We ran GGA-PBE on orthorhombic Ta2O5 (tantalum(V) oxide) (Cmmm) (-0.8% axial strain in the [001] direction) and found that its maximum distance from O to its first-shell neighbors is 2.229 angstrom and its avg. transverse strain εT is 0.056 %.
When hexagonal MgCu2VO4 (P-6m2) (biaxial ε∥ = -0.5%, (0001) plane) is calculated with PET-OMAD-S (machine-learned potential), the E_strain is 0.379 meV/atom and the average in-plane stress (tensile positive) is -1.163 GPa.
We ran WC on monoclinic NiFe (P2/m) and found that its net spin moment is 1.6 μB per atom. In the lab, Fe0.5Ni0.5 (alloy, Fm-3m) shows a saturation moment per atom of 1.56 μB (single crystal, 300 K, disordered, volume magnetization).
When tetragonal Na3HI2 (P4/mmm) is calculated with PBE+D3(BJ), the calculated density is 2.908 g/cc, the average distance from each atom to its closest neighbor is 2.631 angstrom, the unit-cell parameter a is 4.273 angstrom, the c-axis length is 10.13 angstrom and the average distance from the Na site to the atoms in its nearest-neighbour shell is 2.826 angstrom.
We ran GGA-PBEsol on orthorhombic IrSbTe (Pca21) and found that its calculated density is 11.17 g/cc, its average distance from each atom to its closest neighbor is 2.646 angstrom, its unit-cell parameter a is 6.402 angstrom, its cell length b is 6.409 angstrom, its c-axis length is 6.400 angstrom and its avg. NN distance at the Te site (4 neighbors) is 2.703 angstrom. In experiments on IrSbTe (pyrite type, P213), the density is 11.2 g/cm³ (298 K, ordered, X-ray density).
When cubic PbRuO3 (Pm-3m) is calculated with r²SCAN, the DOS at the Fermi level is 0.252 states/eV per atom, the spin polarisation in the vicinity of the Fermi level is -61.09 % and the highest spin moment of any atom is 1.271 Bohr magnetons.
We ran LDA on CsCl-type cesium iodide and found that its bulk modulus B is 17 GPa. As measured, it has a bulk modulus of 12.5 GPa (CsCl type, 300 K, adiabatic, from measured single-crystal constants, ultrasonic pulse).
We ran GGA-PBE on B2 MnZn (biaxial ε∥ = +1.6%, (001) plane) and found that its net spin moment is 0.0 μB per atom.